formula  space group  case  theory  remark  result
Ti3NbCo8  P-4m2  -  DFT-PBEsol  -  density of states within about 0.4 eV of the Fermi energy 1.421 states/eV per atom
TiV3O8  Pmmm  -  DFT-r2SCAN  -  density of states within about 0.4 eV of the Fermi energy 0.420 states/eV per atom; spin polarization ratio near the Fermi energy 99.41 %; largest atomic spin magnetic moment 1.140 Bohr magnetons
ordered WSe0.75Te1.25  Pm  ε_biax = +1.5% in the (001) plane, all other strains zero  DFT-r2SCAN  -  density of states within about 0.4 eV of the Fermi energy 0.230 states/eV per atom
Nb2CN  R-3m  -  vdW-DF-cx  -  density of states within about 0.4 eV of the Fermi energy 0.320 states/eV per atom
NbWMo2Se8  Pmm2  +3% biaxial strain in the (010) plane, other dimensions held  PBE+D3(BJ)  doubtful  density of states within about 0.4 eV of the Fermi energy 0.270 states/eV per atom
NbWTi2O8  Pm  -1.5% biaxial strain in the (001) plane  DFT-PBE  -  density of states within about 0.4 eV of the Fermi energy 0.399 states/eV per atom
ordered SnReSe0.5Te3.5  P3m1  -  rVV10  -  density of states within about 0.4 eV of the Fermi energy 0.713 states/eV per atom
CoAl2  I4/mmm  -  DFT-PBEsol  -  density of states within about 0.4 eV of the Fermi energy 0.562 states/eV per atom
NbW3S7Se  Pm  -1.5% strain applied along the [010] axis  vdW-DF2  doubtful  density of states within about 0.4 eV of the Fermi energy 0.238 states/eV per atom
PbGe2SnTe5  P3m1  P3m1-ordered, unlike-pair fraction 10%  DFT-PBE  -  density of states within about 0.4 eV of the Fermi energy 0.522 states/eV per atom
CaTiCo10  P6/mmm  biaxial ε∥ = -4.5%, (0001) plane  DFT-PBE  doubtful  density of states within about 0.4 eV of the Fermi energy 1.335 states/eV per atom; spin polarization ratio near the Fermi energy -62.11 %; largest atomic spin magnetic moment 1.517 Bohr magnetons; strain energy Es 52.16 meV/atom; mean in-plane stress (negative in compression) -15.52 GPa
WMo2N3  Cmc21  -  optB88-vdW  -  density of states within about 0.4 eV of the Fermi energy 0.474 states/eV per atom
NbS2  -  sheet, on the lattice of MoS2  GFN1-xTB (tight binding)  doubtful  density of states within about 0.4 eV of the Fermi energy 0.993 states/eV per atom
Na3Fe3PtO8  R-3m  -  DFT-PBE  not the ground state; doubtful: the cells may be in different spin or electronic states, so their differences needn't come from the stated change  density of states within about 0.4 eV of the Fermi energy 0.421 states/eV per atom; spin polarization ratio near the Fermi energy -9.46 %; largest atomic spin magnetic moment 3.846 Bohr magnetons
SnSi5C3Ge3  Pm  -  DFT-PBE  -  density of states within about 0.4 eV of the Fermi energy 0.221 states/eV per atom
Ag9Sn5  P3m1  -  vdW-DF-C09  -  density of states within about 0.4 eV of the Fermi energy 0.362 states/eV per atom
GeWO5  Pmma  +1.5% strain applied along the [100] axis  DFT (LDA)  doubtful  density of states within about 0.4 eV of the Fermi energy 0.171 states/eV per atom
Ti3Mo3Al2C4  P3m1  -  DFT-PBEsol  -  density of states within about 0.4 eV of the Fermi energy 0.437 states/eV per atom
Co2NiRh2CuAl6  Pmm2  -  DFT-r2SCAN  -  density of states within about 0.4 eV of the Fermi energy 0.330 states/eV per atom
HfW3O8  C2/m  -  LAK  -  density of states within about 0.4 eV of the Fermi energy 0.399 states/eV per atom
TaV4WC6  P-6  biaxial ε∥ = -0.8%, (0001) plane  DFT-PBEsol  -  density of states within about 0.4 eV of the Fermi energy 0.829 states/eV per atom; strain energy Es 2.507 meV/atom; mean in-plane stress (negative in compression) -4.924 GPa
W2HfSnTe8  C2/m  -  DFT-PBE  -  density of states within about 0.4 eV of the Fermi energy 0.534 states/eV per atom
Ru3Co5Si8  Cm  -  DFT-r2SCAN  -  density of states within about 0.4 eV of the Fermi energy 0.377 states/eV per atom; spin polarization ratio near the Fermi energy -8.53 %; largest atomic spin magnetic moment 0.584 Bohr magnetons
BaSr2Nb3O9  P4/mmm  -  DFT-r2SCAN  doubtful  density of states within about 0.4 eV of the Fermi energy 0.241 states/eV per atom
VW3Ge2Si6  Cm  -  DFT-r2SCAN  -  density of states within about 0.4 eV of the Fermi energy 0.247 states/eV per atom
Co9PtNi2  P4/mmm  biaxial ε∥ = +4.5%, (001) plane  DFT-PBEsol  -  density of states within about 0.4 eV of the Fermi energy 1.168 states/eV per atom; spin polarization ratio near the Fermi energy -68.34 %; largest atomic spin magnetic moment 1.714 Bohr magnetons; mean in-plane stress (negative in compression) 9.115 GPa
HfTi5C3N3  Pm  -  PW91  -  density of states within about 0.4 eV of the Fermi energy 0.324 states/eV per atom
Ti3Mo3Co7  R3m  -0.75% biaxial strain in the (11-20) plane  DFT-PBEsol  -  density of states within about 0.4 eV of the Fermi energy 1.191 states/eV per atom; strain energy Es 2.256 meV/atom; mean in-plane stress (negative in compression) -3.622 GPa
AuAg9In2  Cmmm  -  DFT-PBEsol  -  density of states within about 0.4 eV of the Fermi energy 0.295 states/eV per atom
Ti3CoSi8  Pm-3m  with the lattice vectors of CoNi3Si8  DFT-r2SCAN  -  density of states within about 0.4 eV of the Fermi energy 0.526 states/eV per atom
CuAl2O4  Fd-3m  -  DFT (LDA)  -  density of states within about 0.4 eV of the Fermi energy 0.522 states/eV per atom; spin polarization ratio near the Fermi energy -57.58 %; largest atomic spin magnetic moment 0.630 Bohr magnetons
As  Cmce  -  PBE+D3(BJ)  -  density of states within about 0.4 eV of the Fermi energy 0.117 states/eV per atom